diamond cubic Si, H–C complex (H_i–C_Si), lowest-energy structure taken separately for each charge
functional: HSE06 hybrid DFT
change in defect formation energy at -1.5% volumetric strain under hydrostatic deformation, charge state -1, Fermi level at the VBM: -116 meV
change in defect formation energy at +1.5% volumetric strain under hydrostatic deformation, charge state -1, Fermi level at the VBM: 108 meV
change in defect formation energy at -1% strain under uniaxial stress along [110] for charge state -1, most favorable orientation, Fermi level at the VBM: -193 meV
change in defect formation energy at +1% strain under uniaxial stress along [110] for charge state -1, most favorable orientation, Fermi level at the VBM: -77 meV

wurtzite AlN, H–C complex (H_i–C_N), lowest-energy structure taken separately for each charge
functional: HSE06 hybrid DFT
remark: not checked against measurements
change in defect formation energy at -1.5% volumetric strain under hydrostatic deformation, charge state +1, Fermi level at the VBM: 111 meV
change in defect formation energy at +1.5% volumetric strain under hydrostatic deformation, charge state +1, Fermi level at the VBM: -110 meV
change in defect formation energy at -2% biaxial strain in the (001) plane for charge state +1, with the Fermi level at the VBM: 134 meV
change in defect formation energy at +2% biaxial strain in the (001) plane for charge state +1, with the Fermi level at the VBM: -127 meV
change in defect formation energy at -1% strain under uniaxial stress along [100] for charge state +1, most favorable orientation, Fermi level at the VBM: 0 meV
change in defect formation energy at +1% strain under uniaxial stress along [100] for charge state +1, most favorable orientation, Fermi level at the VBM: -54 meV